Simulation summary

compound, symmetry, lab value, theory, remark, formation energy [eV per atom]
AlB2N2P, Imm2, -, PBEsol, -, -0.54
Ga3SbS4, I4/mmm, -, LDA, doubtful: it includes the strain energy of another functional's geometry, -0.42
Li2ZnGe2O6, #3, -, PBE+D3, -, -1.74
WMo, #65, -, MACE-MPA-0 (machine-learned potential), -, 0.00
CoAg, #166, -, PBEsol, doubtful: it includes the strain energy of another functional's geometry, 0.47
Sr2HfGeO6, #225, -, PBEsol, -, -2.97
Ta2O5, #59, Ta2O5 (phase not stated): formation enthalpy = -2100 kJ/mol (298 K), PBE, -, -2.85
Ta3Se4, #12, -, MACE-MPA-0 (machine-learned potential), -, -0.65
Ba2TiSnO6, #225, -, PBEsol, -, -2.77
LaYSc2O6, #31, -, PBE, doubtful: it includes the strain energy of another functional's geometry, -3.52
YCuAsP, P4/nmm, -, PET-OMAD-S (machine-learned potential), -, -0.96
LaNiBN, #129, -, PBE, -, -0.96